Calculated properties

* gas-phase reaction CH3CH2N(CH3)CH3 → HN(CH3)2 + C2H4: PBE0-D3(BJ) imaginary frequency of the transition state (magnitude) 992 cm^-1, length of the breaking C-H bond in the transition state 1.721 Å, length of the breaking C-N bond in the transition state 1.569 Å, length of the forming N-H bond in the transition state 1.141 Å